DFT results

According to r2SCAN, the (100) surface of Al3PAs2 (I-4m2) (10.0 Å film) has a CBM depth below vacuum of 4.49 eV.

At the LAK level, the (010) facet of InGaAl₂Sb₄ (#8) (film thickness 8.8 Å) shows a CBM depth below vacuum of 3.88 eV.

According to PBE0@PBE, the (10-10) surface of wurtzite GaP (P63mc) (13.3 Å film) has a CBM depth below vacuum of 3.27 eV. In the lab, GaP (cubic, F-43m) shows an electron affinity of 4 eV.

According to PBE, the (112̄0) facet of Mg₃ZnO₄ (#156) (film thickness 4.9 Å) has a CBM depth below vacuum of 3.09 eV.

According to r2SCAN+D3(BJ), an ultrathin sheet of 2H-WSSe (#186) (2-layer slab) (remark: doubtful) has a CBM depth below vacuum of 3.43 eV.

At the HSE06 level, the (112̄0) facet of Sc₃AlN₄ (#166) (film thickness 4.7 Å) shows a CBM depth below vacuum of 2.88 eV.

According to PBE+D3(BJ), the (112̄0) facet of CuPt-ordered InGaAs₂ (film thickness 12.5 Å) has a CBM depth below vacuum of 4.12 eV.

At the PBEsol level, the (112̄0) facet of CaCuP (#194) (film thickness 4.0 Å) shows a CBM depth below vacuum of 2.90 eV.

At the PBEsol level, the (112̄0) facet of GaAlP₂ (#156) (film thickness 9.6 Å) shows a CBM depth below vacuum of 4.03 eV.

At the PBE level, the (100) facet of Ga₄AlAs₅ (#44) (film thickness 8.1 Å) shows a CBM depth below vacuum of 3.96 eV.

At the LDA level, the (100) facet of CdZn₄Se₅ (#119) (film thickness 4.1 Å) shows a CBM depth below vacuum of 3.69 eV.

According to PBE0@PBE, the (100) facet of MgZnF₄ (#65) (film thickness 16.8 Å) has a CBM depth below vacuum of 3.78 eV.